Computed values

DFT (r2SCAN) gives WRuIr6 (space group P4/mmm) a real part of the dielectric function at 633 nm of -7.1 and an imaginary relative permittivity (2nk) at 633 nm of 39. DFT (r2SCAN) predicts that palladium silver arsenide (Pd6Ag5As) (space group No. 71) has a real part of the dielectric function at 633 nm of -8.1 and an imaginary relative permittivity (2nk) at 633 nm of 17. DFT (r2SCAN) predicts that Ta3WMn4 intermetallic (space group No. 47) has a real part of the dielectric function at 633 nm of 20 and an imaginary relative permittivity (2nk) at 633 nm of 35. DFT (r2SCAN) gives Nb5Ga (space group Cmmm) a real part of the dielectric function at 633 nm of -5.7 and an imaginary relative permittivity (2nk) at 633 nm of 28. DFT (r2SCAN) gives calcium platinum gold silicide (Ca2Pt3AuSi4) (space group No. 115) a real part of the dielectric function at 633 nm of -9.5 and an imaginary relative permittivity (2nk) at 633 nm of 11. DFT (r2SCAN) gives CaSc2Ga9 intermetallic (space group No. 123) a real part of the dielectric function at 633 nm of -19 and an imaginary relative permittivity (2nk) at 633 nm of 35. DFT (r2SCAN) gives yttrium zirconium nickel phosphide (YZrNi2P2) (space group No. 194) a real part of the dielectric function at 633 nm of 2.8 and an imaginary relative permittivity (2nk) at 633 nm of 14. DFT (r2SCAN) gives YMg2Ga intermetallic (space group No. 123) a real part of the dielectric function at 633 nm of 3.6 and an imaginary relative permittivity (2nk) at 633 nm of 20. DFT (r2SCAN) gives CsTe2O6 (space group No. 227) a real part of the dielectric function at 633 nm of -0.45 and an imaginary relative permittivity (2nk) at 633 nm of 0.89. DFT (r2SCAN) gives Mg5Al2 (space group C2/m) a real part of the dielectric function at 633 nm of -36 and an imaginary relative permittivity (2nk) at 633 nm of 18. DFT (r2SCAN) predicts that Sc4MnPt5 intermetallic (space group No. 123) has a real part of the dielectric function at 633 nm of -7.4 and an imaginary relative permittivity (2nk) at 633 nm of 8.7. DFT (r2SCAN) predicts that strontium gallium aluminum silicide (Sr2Ga3Al4Si) (space group No. 115) has a real part of the dielectric function at 633 nm of 9.6 and an imaginary relative permittivity (2nk) at 633 nm of 28. DFT (r2SCAN) gives ScZn11Al intermetallic (space group No. 12) a real part of the dielectric function at 633 nm of -1.3 and an imaginary relative permittivity (2nk) at 633 nm of 43. DFT (r2SCAN) predicts that yttrium iridium aluminum boride (YIr2AlB) (space group No. 63) has a real part of the dielectric function at 633 nm of 1.9 and an imaginary relative permittivity (2nk) at 633 nm of 16. DFT (r2SCAN) gives magnesium palladium telluride (Mg2Pd9Te) (space group No. 123) a real part of the dielectric function at 633 nm of -4.6 and an imaginary relative permittivity (2nk) at 633 nm of 23. DFT (r2SCAN) predicts that europium gold phosphide (EuAuP) (space group No. 194) has a real part of the dielectric function at 633 nm of 13 and an imaginary relative permittivity (2nk) at 633 nm of 10.